FeCo5Ga4 in P4/mmm, +1.6% biaxial strain in the (100) plane
functional: r2SCAN
calculated E_gap: 0.00 eV